With PBEsol, we obtain for tetragonal CaCoN (P42/mmc, no. 131) a total magnetic moment per atom of 0.00 μB per atom. With PBE, we obtain for trigonal Mg3Nb6O11 (P-3m1, no. 164) (spin polarisation off) a calculated energy gap of 0.26 eV. With r²SCAN+rVV10, we obtain for orthorhombic S2Br2 (Aea2, no. 41) a calculated energy gap of 2.08 eV. Calculations on NiPt2Al2 (P4/m) with r2SCAN (remark: the magnetic order is undecided) yield a total magnetic moment per atom of 0.06 μB per atom.